Computed values

r2SCAN+rVV10 gives monolayer MoTe2 on Pt3Sn(111) an unrelaxed work of adhesion of 1.12 J/m2, an equilibrium interlayer distance deq of 2.73 angstrom, a work function Φ of the contact of 5.26 eV and an E_vac(with sheet) − E_vac(without sheet) of -0.945 eV.
r2SCAN+rVV10 predicts that a cubic Al (111)/rhombohedral InGaZnO4 (11-20) junction (remark: this method failed a lab check: work of separation) has a work of separation per unit area of 1.71 J/m2.